Computed values

[HSE] orthorhombic MnPt3Cu (Cmcm, #63), (010) surface plane, 9.2 Å thick film (remark: not the ground state): work function Φ = 5.64 eV
[TM] tetragonal Ru2ZnAl3 (P4/mmm, #123), (101) surface plane, 11.7 Å thick film: work function Φ = 3.96 eV
[MS1] trigonal HfZr2TiN4 (P3m1, #156), (11-20) surface plane, 6.2 Å thick film: work function Φ = 3.72 eV
[r²SCAN] tetragonal PuPt2Si2 (P4/nmm, #129), (100) surface plane, 8.4 Å thick film (remark: not the ground state): work function Φ = 4.26 eV
[r²SCAN] tetragonal Rh3NiGa2 (P4/mmm, #123), (110) surface plane, 8.4 Å thick film: work function Φ = 4.72 eV
[GGA-PBEsol] tetragonal Ta2Pt (I4/mcm, #140), (100) surface plane, 12.7 Å thick film: work function Φ = 4.10 eV
[r2SCAN+rVV10+SOC] BaPt2Sb2 (C2/m), (110) surface, 14.3 Å film: work function Φ = 3.85 eV
[BEEF-vdW] tetragonal AgCuSb (I4/mmm, #139), (001) surface plane, 12.6 Å thick film: work function Φ = 4.45 eV
[SOGGA] tetragonal Sr4ZnIn3 (P4/mmm, #123), (110) surface plane, 8.3 Å thick film: work function Φ = 3.05 eV
[SOGGA] WTi2VC4, thin film exposing the (11-20) face, ~8 Å thick, outermost Ti replaced by Ta: work function Φ = 4.28 eV
[r2SCAN+D3(BJ)] monoclinic NiTa2Se6 (C2/m, #12), nanosheet, 2-layer-thick film: work function Φ = 5.23 eV
[r²SCAN] NiAs-type NbS (P63/mmc), (11-20) surface, 8.1 Å film: work function Φ = 3.92 eV
[r²SCAN] TiNi5, thin film exposing the (010) face, ≈10-Å-thick layer: work function Φ = 4.57 eV
[GGA-PBEsol] tetragonal Pu2Rh2In (P4/mbm, #127), (100) surface plane, 11.1 Å thick film: work function Φ = 3.22 eV
[GGA-PBEsol] Ti4In, thin film exposing the (010) face, ~8 Å slab cut parallel to {001} of the tetragonal parent structure, with Al occupying the outermost In sites: work function Φ = 3.86 eV
[HISS] Mg2Zn3Al2, thin film exposing the (010) face, ~10 Å thick, indexed on the ordered crystal's axes, outermost Mg replaced by Cd: work function Φ = 4.44 eV